At the r²SCAN on HSE06 geometries level, a vacancy–magnesium defect pair (Vac_Zn–Mg_Zn) in ZnO (charge 0, spin 1, about C1 symmetry, nucleus: Zn with 4 O at 1.93 to 2.01 Å, 2.01 Å from the atom with the most spin) shows a ⁶⁷Zn electric quadrupole coupling e²qQ/h of 10.4 MHz and a Voronoi spin population of the atom of 0.015 electrons. According to DD-PBE0 on HSE06 geometries, a vacancy–hafnium defect pair (Vac_Zn–Hf_In) in InGaZnO4 (P2/m) (Ga and Zn ordered in rows, charge 0, spin 1/2, on the In site with 6 O at a mean 2.19 Å, about C1 symmetry, nucleus: Zn with 4 O at 1.97 to 1.99 Å, 1.99 Å from the atom with the most spin) (remark: this charge is never the stable one) has a ⁶⁷Zn electric quadrupole coupling e²qQ/h of 10.5 MHz and a Voronoi spin population of the atom of 0.002 electrons.